Ru at the Mo(001)/TiN(001) coincidence interface, interfacial solute density of one atom per 0.79 nm², 8:9 surface cells in coincidence at 45°, TiN side strained by -0.7% and -0.7% by r²SCAN (remark: this method missed its lab check; an idealized interface, with no sites tried inside the TiN) => Rice-Wang strengthening energy per solute atom (positive = strengthening, negative = embrittling), solute remaining on the Mo surface 0.99 eV, solute-induced change in work of separation, with the solute on the Mo side after fracture 0.20 J/m2
a-SiO2 (4.1 OH/nm²), (1-ethyl-1,4-cyclohexadiene)(ethylbenzene)ruthenium adsorbed on a full inhibitor layer of bis(dimethylamino)dimethylsilane (bound by SiMe2(NMe2)2 + H* → SiC4H12N* + C2H7N; 2.1 per nm²), less one molecule per cell,, A = 1.45 nm² per cell by transition-state theory on r²SCAN+rVV10 (remark: not checked against measurements; one patch of a glass that a learned potential made; the reference layer relaxed to a lower form; the slab has a lower form; with estimated vibrations) => activation energy of non-dissociative desorption at 250 °C (Arrhenius) 0.93 eV, log₁₀ of the Arrhenius prefactor for desorption of the intact molecule, in s⁻¹, at 250 °C 19.1, log10(k_des/s⁻¹) for molecular desorption at 150 °C 8.0, log10(k_des/s⁻¹) for molecular desorption at 250 °C 10.1, log10(k_des/s⁻¹) for molecular desorption at 350 °C 11.6
an extra Ba atom in organosilicate glass (SiCOH) with CH2 as a quarter of its bridges, mean over cells' lowest sites by r²SCAN+rVV10 on r²SCAN geometries (remark: not checked against measurements; the glass is a bond-switching model) => ε(+2/0) − Ev 3.26 eV
clean Rh(111), N atom (bonded to 3 C, and to Rh of the surface) of intact adsorbed NMe3, surface concentration Γ = 1.01 nm⁻² by RPBE ΔSCF on r²SCAN+rVV10 geometries (remark: its lab check passed, but had no case like this) => nitrogen 1s electron binding energy below the Fermi level after calibration against a single experimental peak 400.13 eV
gas-phase reaction SiCl3 → SiCl2 + Cl by a collision-limit estimate on ωB97M(2)//PBE0-D3(BJ) (remark: not checked against measurements) => log10 of the upper-bound first-order rate constant (s⁻¹) in the high-pressure limit at 200 °C -13.0, log10 of the upper-bound first-order rate constant (s⁻¹) in the high-pressure limit at 300 °C -7.9, log10 of the upper-bound first-order rate constant (s⁻¹) in the high-pressure limit at 400 °C -4.3
Ru(C2H4)(a) → Ru(a) + C2H4(a) on the (10-15) face of ruthenium by harmonic transition-state theory on RPBE//rev-vdW-DF2 (remark: no saddle was found on the path) => log10(kf/s⁻¹) at 200 °C 10.5, log10(kf/s⁻¹) at 300 °C 11.1, log10(kf/s⁻¹) at 400 °C 11.5, 300 °C reverse rate constant per site at unit coverages, log10(k/s⁻¹) 10.6
InGaZnO4 (amorphous, quench rate = 270 K/ps), O atom (bonded to 1 In, 1 Ga and 1 Zn; 2.85 Å from the defect) at an O vacancy holding one H (charge +1; as H on metal; the missing O was bonded to 2 In and 2 Zn; nearest metals Zn at 1.8 Å, Zn at 1.8 Å, In at 2.6 Å, In at 2.7 Å and Ga at 2.8 Å) by r²SCAN (remark: not checked against measurements; a learned potential made the glass; without the cell's charged background, about 0.2 eV higher per unit of positive charge; with the core hole its sign may differ) => initial-state ΔBE(O 1s) vs. the O mean in the defect-free film -0.44 eV, O 1s binding energy shift in the initial-state approximation, relative to the same atom without the defect 0.19 eV
HF adsorbed on F-precovered Mo(321) with 10.8 F atoms per nm², in-plane cell area 1.11 nm² by rev-vdW-DF2 => intra-adsorbate F–H bond length 0.94 Å